Calculated properties

scalar-relativistic ωB97M-V run on an isolated pair of neutral Se and Au atoms, lowest electronic state found, head-on collision, by centre-of-mass energy (remark: not checked against measurements) finished: distance of closest approach (at 1 eV) = 1.853 Å, distance of closest approach (at 3 eV) = 1.773 Å, distance of closest approach (at 10 eV) = 1.616 Å, distance of closest approach (at 30 eV) = 1.415 Å, distance of closest approach (at 100 eV) = 1.165 Å, distance of closest approach (at 300 eV) = 0.935 Å
LDA run on polar orthorhombic (Pca21) HfO2 with uncompensated vacancies on 1.56% of the O sites, stress-free, Hf32O63 cell, uniform polarization reversal with the polar and spacer layers swapping roles (remark: not checked against measurements) finished: energy of the reversed state relative to the start, with the dopants left in place = 7.2 meV per formula unit, spontaneous polarization (half the charge switched along c) = 57.5 μC/cm²